Calculated properties

Compound  Space group  Theory  Remark  Excess enthalpy over a mechanical mixture of C2/m CdSn$_5$Te$_6$ and C2/m CdSn$_5$S$_6$ [meV per atom]
CdSn$_5$Te$_5$S  Cm  HSE06 hybrid DFT  doubtful: it includes the strain energy of another functional's geometry  0.444